Simulation summary

Task: estimate the DFT (r2SCAN) result for Lu<sub>3</sub>Ru<sub>2</sub>Ge<sub>3</sub> (space group Cmcm, #63).
Answer: bulk modulus B<sub>0</sub> 120 GPa

Q: What does r2SCAN+U give for CuMg<sub>11</sub>Ni<sub>12</sub>O<sub>24</sub> (space group C2/m, #12)?
A: The modulus of rigidity (G) is 103 GPa and the elastic modulus is 261 GPa.

Q: What does DFT (r2SCAN) give for a (1 0 5) slab of Ti<sub>2</sub>Co (space group I4/mmm, #139)?
A: The work function φ is 3.83 eV.

Task: estimate the DFT (r2SCAN) result for LiRh<sub>2</sub>O<sub>4</sub> (space group P2/m, #10).
Answer: atomic volume 10.9 Å³ per atom

Task: estimate the r2SCAN, against HSE06's band edges result for H<sub>i</sub> in NaCuZnTe<sub>2</sub> (space group P3m1, #156).
Answer: depth of the donor charge transition level from the CBM 0.88 eV, defect acceptor level above the valence band edge 0.26 eV and min(E<sub>T</sub> − E<sub>V</sub>, E<sub>C</sub> − E<sub>T</sub>) for the deepest defect level 0.26 eV

Task: estimate the r2SCAN+rVV10 result for Cd<sub>4</sub>TeSe<sub>3</sub> (space group Pmm2, #25).
Answer: modulus of rigidity (G) 14 GPa and elastic modulus 39 GPa

Task: estimate the r2SCAN+rVV10 result for AgCd<sub>2</sub>InS<sub>4</sub> (space group Cm, #8).
Answer: atomic volume 24.6 Å³ per atom

Q: What does hybrid DFT (HSE06) give for MgZn<sub>2</sub>O<sub>3</sub> (space group P31m, #157)?
A: The heat of formation is -1.94 eV/atom.